Simulation summary

| Crystal | Symmetry | Method | Volume [Å³ per atom] |
|---|---|---|---|
| Pb1 Sn4 | I4/m, tetragonal | r²SCAN | 28.2 |